Computed values

Br6KNaTe [P312, trigonal], neutral interstitial Na (Na_i), 27-atom cell; BLYP (remark: doubtful); M_tot per cell: 0.002 Bohr magnetons; largest local spin magnetic moment μ_spin: 0.000 Bohr magnetons